First-principles data

Compound	Space group	Theory	Density of states within about 0.4 eV of the Fermi level [states/eV per atom]
Al₄Pd₂LaSi	P4/nmm, No. 129	WC	0.360